Calculated properties

Sc3BO6 (Cmc2_1) by r2SCAN + SOC -> r2SCAN gap with the coupling 4.32 eV
CsNaZnCl4 (cesium sodium zinc chloride) (P2_1/m) by r2SCAN + SOC -> r2SCAN gap with the coupling 5.23 eV